First-principles data

Task: estimate the PBEsol on HSE06 geometries result for a nearest-neighbor Nb_Hf–Zr_Hf pair in monoclinic HfO2 (charge -1, spin 1, about C1 symmetry, nucleus: Hf with 7 O at 2.04 to 2.26 Å, 3.41 Å from the atom with the most spin) (remark: hardly checked against measurements for such a metal; the isotropic part lacks core polarization).
Answer: ¹⁷⁷Hf Fermi contact hyperfine interaction 6.85 MHz and dipolar ¹⁷⁷Hf hyperfine coupling constant T (A∥ = a_iso + 2T) -0.13 MHz

Q: What does PBEsol on HSE06 geometries give for the Y_Zr defect in ordered Hf0.5Zr0.5O2 (#7) (polar orthorhombic phase, Hf and Zr in alternate (001) planes, charge 0, spin 1/2, about C1 symmetry, nucleus: Hf with 7 O at 2.09 to 2.24 Å, 2.11 Å from the atom with the most spin) (remark: a lower, rearranged state exists; the isotropic part lacks core polarization)?
A: The ¹⁷⁷Hf Fermi contact hyperfine interaction is -13.9 MHz and the dipolar ¹⁷⁷Hf hyperfine coupling constant T (A∥ = a_iso + 2T) is -0.37 MHz.